DFT results

WC gives CuHf₄GeN₂ (#187) (remark: doubtful: it includes the strain energy of another functional's geometry) a formation energy of -1.08 eV per atom.